{"compound": "a-HfO2 with OH coverage of 6.7 nm⁻²", "system": "surface Hf atom (bonded to 6 O, and to N of the adsorbate; 1.5 Å below the adsorbate-free surface's top heavy atom) beside the adsorbed product of the step O-H* + Ta(NMe2)5 → O-Ta(NMe2)4* + HNMe2, θ = 0.84 nm⁻²", "method": "PBEsol ΔSCF on r2SCAN+rVV10 geometries", "remark": "its lab check passed, but had no case like this; one small patch, and a learned potential made the glass; the product may have lower forms; less sure for a transition metal in a compound", "Hf 4f7/2 binding energy shift relative to the substrate peak [eV]": 0.43}